Simulation summary

Crystal, Symmetry, System, Functional, Remark, Result, measured
YGaN2, Pmc21, (110) surface, r²SCAN, -, E_vac − E_VBM 3.67 eV, -
ErBiCl6, Amm2, -, HSE, 4f levels left out, calculated bandgap energy 4.08 eV, -
α-Zn2V2O7, -, -, r²SCAN, -, "lattice thermal conductivity along the most conductive direction at 300 K (BTE, r2SCAN) 2.76 W/m·K", -
AgMg2InS4, Pmn21, (100) surface, r2SCAN+rVV10, -, surface energy γ 0.66 J/m^2, -
LaGe, Cmcm, -, r²SCAN, -, theoretical density 6.52 g/cm3; energy relative to competing phases -12 meV/atom; E_coh 4.85 eV/atom; Fermi-level density of states 0.63 per eV per atom, -
ordered Ga0.75Al0.25N, Pm, -, HSE, -, calculated bandgap energy 3.76 eV, "Ga0.75Al0.25N (alloy): optical gap = 4.2 eV (film, nanostructure, 10 K, approximate absorption edge, waveguide layer in GaN quantum dot heterostructure, photoluminescence excitation)"
ordered ZnTe0.5S0.5, I-42d, "temperature: 600, bands: hse06, carriers: holes, doping: 19", "strained cells' levels (r2SCAN, without spin-orbit coupling)", -, hole deformation potential 1.8 eV, -
BaAgP, P63/mmc, -, r²SCAN, -, magnetic moment 0.00 μ_B/atom, -